With DFT-LDA, we obtain for DyLi₃ (Fm-3m) a largest spin moment on one atom of 4.570 μB.
Calculations on C₃₀H₁₅IN₉ (P1) (at p = 2 GPa) with DFT-LDA yield a largest spin moment on one atom of 0.000 μB.
Calculations on F₆MnNa₂ (P-31m) (FM) with TM yield a largest spin moment on one atom of 2.685 μB.
Calculations on CuO₈V₃ (C2/m) (+1% biaxial strain parallel to (010), zero out-of-plane strain) with HSE06 hybrid DFT (remark: doubtful) yield a largest spin moment on one atom of 0.958 μB.
Calculations on GaMn₃Se₈V (R3m) with HSE06 hybrid DFT (remark: doubtful) yield a largest spin moment on one atom of 3.502 μB.
With rVV10, we obtain for MgLa2MnO6 (R-3) a largest spin moment on one atom of 2.486 μB, a magnetocrystalline anisotropy (positive for an easy axis) of 0.005 meV/atom, a magnetocrystalline anisotropy per volume (positive for an easy axis) of 0.062 MJ/m³ and an orbital moment of the most magnetic element of -0.020 μB.
Calculations on CaMnO₂ (Pmmn) (at p = 2 GPa) with AM05 yield a largest spin moment on one atom of 4.414 μB.
Calculations on UAuSb2 (P4/nmm) (+3% biaxial strain in the (001) plane) with HSE06 hybrid DFT (remark: doubtful: the result may have an error that comes from the set-up or the analysis) yield a largest spin moment on one atom of 2.275 μB.
Calculations on Mg4MnSe4Te (I-4) with BEEF-vdW yield a largest spin moment on one atom of 4.267 μB.
Calculations on Hf₂O₈TiV (C222) ((100) plane strained biaxially by +2%) with HSE06 hybrid DFT yield a largest spin moment on one atom of 0.880 μB.
With r2SCAN meta-GGA, we obtain for Cs₂Li₂O₄Rh (Immm) ((001) plane strained biaxially by +3%) a largest spin moment on one atom of 0.586 μB and a mean in-plane stress, positive in tension of 3.949 GPa.
Calculations on CoCuFeGeSn (Pmma) (magnetic moments in a 90° spiral) with DFT-LDA yield a largest spin moment on one atom of 0.000 μB.